First-principles data

Compound	Space group	Theory	Result
orthorhombic VFeS2F2	Pmm2	rev-vdW-DF2	lattice parameter a 3.109 Å; b 4.637 Å; lattice constant c 5.993 Å; D_calc 4.016 g/cm^3; average nearest-neighbor distance 2.111 Å; shortest S–X distance (X in the first shell) 2.275 Å
ZrGeO4	P-4m2	PW91	E_form -2.37 eV/atom
CuMnP	P-62m	WC	magnetic moment per atom 0.53 μB/atom
In4BSb5	R3m	vdW-DF	N(E) within ~0.2 eV of E_F 0.107 states/eV per atom